am-InGaZnO4, O atom (neighbours Zn at 1.86 Å (which has 2 O), Zn at 2.00 Å (4 O), Zn at 2.01 Å (4 O), Zn at 2.04 Å (4 O); 2.8 Å from the defect) at an O vacancy (charge +1; the missing O was bonded to 1 Ga and 2 Zn; nearest metals Zn at 1.8 Å, Ga at 1.8 Å, Zn at 2.3 Å, Zn at 2.6 Å and Zn at 3.2 Å) / LAK on r2SCAN geometries (remark: not checked against measurements; a learned potential made the glass; it may ionize in a larger cell; this form is never the stable one in HSE06) / isotropic ¹⁷O hyperfine coupling -45.4 MHz / principal ¹⁷O hyperfine value (smallest in size) -31.8 MHz / principal ¹⁷O hyperfine value (middle in size) -31.9 MHz / principal ¹⁷O hyperfine value (largest in size) -72.5 MHz